First-principles data

According to Boltzmann equation in r2SCAN+U, MoLaO3 (Pnma) (temperature: 300) has a mean fractional phonon linewidth ⟨Γ/ω⟩ at T = 300 K from r²SCAN+U of 2.2 % and a κC/(κP + κC) at T = 300 K (r2SCAN+U phonon BTE) of 7.16 %.